Within revPBE, a sheet of SnPtSe4 (+1% biaxial strain in its plane) is found to have an ionization potential of 5.41 eV. Within HSE06@PBE, an isolated sheet of GeSe is found to have an ionization potential of 4.40 eV. Within r2SCAN, an isolated sheet of WMoTe4 (strained -0.8% along both in-plane axes) is found to have an ionization potential of 4.92 eV. A sheet of In2SeS (-1.2% biaxial strain in its plane) was studied in PBEsol (remark: doubtful), where its ionization potential equals 6.30 eV. An isolated sheet of ZrS2 was studied in HSEsol, where its ionization potential equals 6.96 eV. An isolated sheet of Sb2Se3 (strained +4% along both in-plane axes) was studied in PBEsol, where its ionization potential equals 5.28 eV. Within PBEsol, an isolated sheet of GeS (strained -1.2% along both in-plane axes) is found to have an ionization potential of 4.37 eV. A sheet of WMoSe4 (on the lattice of WMoS4) was studied in LAK, where its ionization potential equals 5.18 eV. An isolated sheet of BiSb5Se3Te6 (+1.5% uniaxial strain along the shortest lattice vector) was studied in PBE, where its ionization potential equals 5.00 eV. An isolated sheet of Sb2Te3 was studied in LDA, where its ionization potential equals 4.98 eV. A sheet of Sn3GeS8 (+3% uniaxial strain along a shortest lattice vector) was studied in PBEsol, where its ionization potential equals 6.70 eV. Within HSE06, an isolated sheet of HfZrSe4 (+1.5% uniaxial strain along the shortest lattice vector) is found to have an ionization potential of 5.97 eV. An isolated sheet of SnSiSSe3 (strained -1.2% along both in-plane axes) was studied in r2SCAN (remark: doubtful), where its ionization potential equals 5.73 eV. Within LDA, an isolated sheet of Sb2Ge2S5 is found to have an ionization potential of 5.58 eV. Within PBE, an isolated sheet of SnNBr is found to have an ionization potential of 6.32 eV. Within SCAN, a sheet of AlS is found to have an ionization potential of 6.35 eV.